{"formula": "CaRuB", "sg": "P4/nmm", "xc": "HSE06", "near-Fermi-level density of states (DOS, window half-width ≈ 0.2 eV) [states/eV per atom]": 0.423}
{"formula": "W4Mo4Cr", "sg": "Fmmm", "case": "(110) surface, 8.0 Å film", "xc": "HSE12s", "near-Fermi-level density of states (DOS, window half-width ≈ 0.2 eV) [states/eV per atom]": 0.716}
{"formula": "PtCoGe", "case": "film with its surfaces parallel to the (010) planes, approximately 9 Å thick, indexed in the unit cell of the ordered structure", "xc": "r²SCAN", "near-Fermi-level density of states (DOS, window half-width ≈ 0.2 eV) [states/eV per atom]": 0.790}
{"formula": "Ba8Mg", "sg": "I4/mmm", "case": "(1 1 0)-oriented surface, film 10.1 angstroms in thickness", "xc": "BEEF-vdW", "near-Fermi-level density of states (DOS, window half-width ≈ 0.2 eV) [states/eV per atom]": 1.939}
{"formula": "NbSi", "sg": "P2_13", "case": "(0 0 1)-oriented surface, film 5.0 angstroms in thickness", "xc": "WC", "near-Fermi-level density of states (DOS, window half-width ≈ 0.2 eV) [states/eV per atom]": 0.751}
{"formula": "Ag5Al", "case": "film with its surfaces parallel to the (11-20) planes, ~9 Å thick ({110} of the parent cubic lattice), outermost Ag replaced by Pd", "xc": "HSE06", "near-Fermi-level density of states (DOS, window half-width ≈ 0.2 eV) [states/eV per atom]": 0.284}
{"formula": "copper(I) telluride", "sg": "Cmcm", "case": "atomically thin sheet, 2-layer", "xc": "HSE06+D3(BJ)", "remark": "doubtful: the k-mesh, or the interpolation on it, may be too coarse", "near-Fermi-level density of states (DOS, window half-width ≈ 0.2 eV) [states/eV per atom]": 0.468}
{"formula": "Hf4InC2Sb", "sg": "P-6m2", "case": "(11-20)-oriented surface, film 6.7 angstroms in thickness", "xc": "HSEsol", "near-Fermi-level density of states (DOS, window half-width ≈ 0.2 eV) [states/eV per atom]": 0.354}
{"formula": "V5Al3", "sg": "I4/mmm", "case": "(1 0 0)-oriented surface, film 7.3 angstroms in thickness", "xc": "PBEsol", "near-Fermi-level density of states (DOS, window half-width ≈ 0.2 eV) [states/eV per atom]": 0.913}
{"formula": "La2BiTe", "sg": "I41/amd", "xc": "PBEsol", "near-Fermi-level density of states (DOS, window half-width ≈ 0.2 eV) [states/eV per atom]": 0.508, "polycrystalline shear modulus in the Voigt-Reuss-Hill approximation [GPa]": 28.88, "Hill-averaged Young's modulus [GPa]": 74.20, "C11 [GPa]": 149.3, "C12 [GPa]": 11.37, "C13 [GPa]": 11.79}
{"formula": "TaRh2", "sg": "Cmcm", "case": "(0 1 0)-oriented surface, film 11.9 angstroms in thickness", "xc": "r2SCAN+D3(BJ)-ATM+SOC", "near-Fermi-level density of states (DOS, window half-width ≈ 0.2 eV) [states/eV per atom]": 0.705}
{"formula": "PdNi2P", "sg": "Cmcm", "case": "(0 0 1)-oriented surface, film 9.7 angstroms in thickness", "xc": "SCAN+rVV10", "near-Fermi-level density of states (DOS, window half-width ≈ 0.2 eV) [states/eV per atom]": 0.550}
{"formula": "Hf3Zr3GaSb2", "sg": "P-62m", "xc": "HSE06", "near-Fermi-level density of states (DOS, window half-width ≈ 0.2 eV) [states/eV per atom]": 0.275}
{"formula": "CaAuAl", "sg": "P-62m", "case": "(10-10) surface, 18.5 Å film", "xc": "SOGGA", "near-Fermi-level density of states (DOS, window half-width ≈ 0.2 eV) [states/eV per atom]": 0.512}
{"formula": "Mg2HfZr3N6", "sg": "C2/m", "case": "(010) surface, 9.5 Å film", "xc": "r²SCAN", "near-Fermi-level density of states (DOS, window half-width ≈ 0.2 eV) [states/eV per atom]": 0.385}
{"formula": "BaZn2AsSb", "sg": "P4/nmm", "xc": "LDA", "near-Fermi-level density of states (DOS, window half-width ≈ 0.2 eV) [states/eV per atom]": 0.262, "polycrystalline shear modulus in the Voigt-Reuss-Hill approximation [GPa]": 27.43, "Hill-averaged Young's modulus [GPa]": 71.64, "C11 [GPa]": 95.04, "C12 [GPa]": 62.33, "C13 [GPa]": 33.23}
{"formula": "WCo3", "case": "film with its surfaces parallel to the (100) planes, t_film ≈ 8 Å, surface ∥ parent {0001}_hex, Cu replacing the outermost Co", "xc": "HSE06", "near-Fermi-level density of states (DOS, window half-width ≈ 0.2 eV) [states/eV per atom]": 0.404}
{"formula": "Co2Pd2Ni5", "case": "film with its surfaces parallel to the (100) planes, approximately 10 Å thick, indexed in the unit cell of the ordered structure", "xc": "HSE06", "near-Fermi-level density of states (DOS, window half-width ≈ 0.2 eV) [states/eV per atom]": 0.238, "spin polarization near the Fermi level [%]": -14.04, "maximum local spin moment [μ_B]": 2.506}
{"formula": "La2Cu2Ga", "sg": "P4/mbm", "case": "(1 0 1)-oriented surface, film 7.0 angstroms in thickness", "xc": "optB86b-vdW", "near-Fermi-level density of states (DOS, window half-width ≈ 0.2 eV) [states/eV per atom]": 0.827}
{"formula": "Ta4N5", "sg": "I4/m", "xc": "r²SCAN", "near-Fermi-level density of states (DOS, window half-width ≈ 0.2 eV) [states/eV per atom]": 0.163}
{"formula": "MgNi3", "sg": "P6_3/mmc", "case": "(0001)-oriented surface, film 8.2 angstroms in thickness", "xc": "HSE06", "near-Fermi-level density of states (DOS, window half-width ≈ 0.2 eV) [states/eV per atom]": 0.254, "spin polarization near the Fermi level [%]": -6.28, "maximum local spin moment [μ_B]": 0.998}
{"formula": "Pt3Cu", "sg": "R-3m", "case": "(11-20)-oriented surface, film 4.1 angstroms in thickness", "xc": "r²SCAN", "near-Fermi-level density of states (DOS, window half-width ≈ 0.2 eV) [states/eV per atom]": 1.877}
{"formula": "ThSb", "sg": "Pm-3m", "case": "(110) surface, 8.1 Å film", "xc": "r2SCAN+SOC", "near-Fermi-level density of states (DOS, window half-width ≈ 0.2 eV) [states/eV per atom]": 0.890}
{"formula": "Nb4VC5", "sg": "C2/m", "case": "(1 1 0)-oriented surface, film 11.8 angstroms in thickness", "xc": "PBEsol", "near-Fermi-level density of states (DOS, window half-width ≈ 0.2 eV) [states/eV per atom]": 0.361}